DFT results

crystal & symmetry & functional & formation energy [eV/atom] \\
\hline
Gd$_2$SnS$_2$I$_4$ & P$\bar{3}$m1 & r2SCAN+rVV10 & -1.54 \\